ZnSiN2 [#156] was studied in PBE+D3, where its formation enthalpy equals -0.50 eV/atom.

Within LAK, Ta6AlSiC4 [P-6m2] (remark: doubtful: it includes the strain energy of another functional's geometry) is found to have a formation enthalpy of -0.57 eV/atom.

CoMnN [#62] was studied in PET-OMat-S (machine-learned potential), where its formation enthalpy equals 0.00 eV/atom.

Ti4HfS5Se5 [#156] was studied in GGA-PBE (remark: doubtful: it includes the strain energy of another functional's geometry), where its formation enthalpy equals -1.25 eV/atom.

Fe2CoPt [P-6m2] was studied in GGA-PBEsol, where its formation enthalpy equals 0.07 eV/atom.

Sc2BN3 [P-3m1] was studied in LDA, where its formation enthalpy equals -1.22 eV/atom.

Sn2SSe3 [#164] (P-3m1 configuration, 12% heteroatomic pairs) was studied in PBE+D3(BJ), where its formation enthalpy equals -0.41 eV/atom.

TaC [#194] was studied in PET-OMAD-S (machine-learned potential), where its formation enthalpy equals -0.47 eV/atom. Experimentally, TaC (Fm-3m) has a formation enthalpy of -34 kcal/mol, or -0.737 eV/atom (298 K).

Co3FeNd2Si4 [#115] was studied in GGA-PBE, where its formation enthalpy equals -0.73 eV/atom.

Within MACE-MPA-0 (machine-learned potential), AlSc2N3 [#164] (P3m1 configuration, 17% heteroatomic pairs) is found to have a formation enthalpy of -1.66 eV/atom.

Within GGA-PBEsol, Sn5GeSi4 [R3m] is found to have a formation enthalpy of 0.18 eV/atom.

Co3Ag2Ru [#156] was studied in MACE-MPA-0 (machine-learned potential), where its formation enthalpy equals 0.27 eV/atom.

Within PBE+U, Pb4Fe3Gd3 [#220] is found to have a formation enthalpy of 0.04 eV/atom.

Within rVV10, ReMoSTe3 [P3m1] is found to have a formation enthalpy of -0.09 eV/atom.

Ti3SrPb2O9 [#38] was studied in SevenNet-0 (machine-learned potential), where its formation enthalpy equals -2.62 eV/atom.

Within GGA-PBEsol, LiIn4F5 [#166] is found to have a formation enthalpy of -1.75 eV/atom.

Within PBEsol+D3, In4O4TeSe [Cmmm] (remark: doubtful: it includes the strain energy of another functional's geometry) is found to have a formation enthalpy of -1.00 eV/atom.

Within PBE+U, Cr4GdSi2 [#136] is found to have a formation enthalpy of -0.17 eV/atom.

Within GGA-PBEsol, Ca4SbNbS8 [#12] (remark: doubtful: it includes the strain energy of another functional's geometry) is found to have a formation enthalpy of -1.30 eV/atom.

CaPbF4 [#166] was studied in GGA-PBE, where its formation enthalpy equals -3.14 eV/atom.

NiCoGeSi [#6] was studied in MACE-MPA-0 (machine-learned potential), where its formation enthalpy equals -0.41 eV/atom.

In2AsSb [#115] was studied in PET-MAD-S 1.6 (machine-learned potential), where its formation enthalpy equals -0.29 eV/atom.

Pt2Ge [#194] was studied in TPSS (remark: doubtful: it includes the strain energy of another functional's geometry), where its formation enthalpy equals -0.25 eV/atom.

α-MoNa2O4 was studied in GGA-PBEsol, where its formation enthalpy equals -2.12 eV/atom. When it is measured, the formation enthalpy is -1465 kJ/mol (298 K).

Co2NiPt [#99] was studied in r²SCAN (remark: doubtful: it includes the strain energy of another functional's geometry), where its formation enthalpy equals -0.04 eV/atom.

Within vdW-DF-cx, Ni9In3C [P4/mmm] (remark: doubtful: it includes the strain energy of another functional's geometry) is found to have a formation enthalpy of -0.05 eV/atom.

Within r²SCAN, NbSbCl [#160] (remark: doubtful: it includes the strain energy of another functional's geometry) is found to have a formation enthalpy of -0.59 eV/atom.

Within PET-MAD-S 1.6 (machine-learned potential), GeSb2SeTe3 [Imm2] is found to have a formation enthalpy of -0.03 eV/atom.

Hg6S5Se [#156] was studied in r²SCAN (remark: doubtful: it includes the strain energy of another functional's geometry), where its formation enthalpy equals -0.25 eV/atom.

SbBN2 [#38] was studied in rVV10, where its formation enthalpy equals 0.29 eV/atom.

Within GGA-PBE, AlInO3 [#140] is found to have a formation enthalpy of -2.10 eV/atom.

TaNb2C3 [C2/m] was studied in GGA-PBEsol, where its formation enthalpy equals -0.55 eV/atom.